DFT results

With HSE06, we obtain for the S–vacancy complex (S_O–V_Ga) in β-gallium oxide (space group C2/m) (on a 4-coordinated Ga (⟨Ga–O⟩ = 1.84 Å) and a 4-coordinated O (⟨O–Ga⟩ = 2.01 Å), M = 1 μB (q = +2) and 0 μB (q = +1), metastable structure at q = +2, +1) (remark: it has rearranged away from the named sites; one charge is never the lowest (negative U); the same atoms are lower as another defect; the host also self-traps holes; such barriers missed their lab check, and real ones can be far lower) a classical hole-capture energy barrier from the crossing of the configuration-coordinate curves, initial charge +1 of 0.06 eV and a Marcus activation energy for hole capture by the defect in charge state +1 of 0.03 eV.